| crystal | system | theory | remark | result |
|---|---|---|---|---|
| (111) facet of BaF2 | reaction Ba* + F* + CH4(g) → Ba(CH3)* + HF(g) at a top Ba atom (originally bonded to 7 F), surface unit cell of 1.48 nm² | RPBE//r2SCAN+rVV10 | not checked against measurements | ligand-uptake reaction energy 3.21 eV |
| polar orthorhombic (Pca21) Hf0.5Zr0.5O2 with Mg on 3.12% of the cation sites and compensating vacancies on 1.56% of the O sites | (001) film at +2% biaxial strain, one quasi-random Zr16Hf15MgO63 cell | r2SCAN | not checked against measurements | average low-frequency dielectric constant at constant strain 26.1; film k value (static, out-of-plane, fixed strain) 27.5; ε∞ (mean) 4.78; κ along the long axis a (static, fixed strain) 21.2; low-frequency dielectric constant along [010], clamped cell 29.8; εc at fixed strain (static, polar axis) 27.5 |